Computed values

- reaction Ru(dmbd)(CO)3* → Ru(CH3C(CH)C(CH2)CH3)(CO)3* + H* on Ru(10-15) precovered with 1.2 dmbd per nm², 1.69 nm² cell, dmbd: 2,3-dimethylbutadiene: RPBE//rev-vdW-DF2 (remark: the clean surface was searched harder than the layer; it binds differently on the clean surface) TS energy shift, covered minus clean surface, gas-referenced 1.27 eV
- CH<sub>3</sub>CH<sub>2</sub>OH(ads) → CH<sub>2</sub>CH<sub>2</sub>OH(ads) + H(ads) on Me-amd-precovered (2.5 nm⁻²) Rh(111), 1.57 nm² cell, Me-amd: N,N'-dimethylacetamidinate: optB88-vdW//rev-vdW-DF2 (remark: the same calculation in rev-vdW-DF2 missed its lab check on clean surfaces' barriers; it binds differently on the clean surface; the clean surface's cell may differ in width) TS energy shift, covered minus clean surface, gas-referenced 0.08 eV
- Ir(hfac)(CO)<sub>2</sub>* → Ir(CF<sub>3</sub>C(O)CC(CF<sub>3</sub>)O)(CO)<sub>2</sub>* + H* on Ir(211) with 7.7 NH nm⁻² preadsorbed, 1.82 nm² cell, hfac: hexafluoroacetylacetonate: r2SCAN+rVV10//rev-vdW-DF2 (remark: the same calculation in rev-vdW-DF2 missed its lab check on clean surfaces' barriers; the barrier may be far too high, as the path may not begin at the reactant's lowest pose; it binds differently on the clean surface) TS energy shift, covered minus clean surface, gas-referenced 2.62 eV